{"compound": "wurtzite AlN", "space_group": "P63mc", "system": "Sb on N's site, charge +1, spin 1/2, about C3v symmetry, nucleus: Sb with 4 Al at 2.39 to 2.55 Å, part of the defect and with the most spin", "method": "HSE06 hybrid DFT", "remark": "the isotropic part lacks core polarization", "A(¹²¹Sb) principal value (smallest in magnitude) [MHz]": -307, "intermediate-magnitude principal value of the ¹²¹Sb hyperfine tensor [MHz]": -307, "¹²¹Sb A-tensor eigenvalue with the largest absolute value [MHz]": 1034}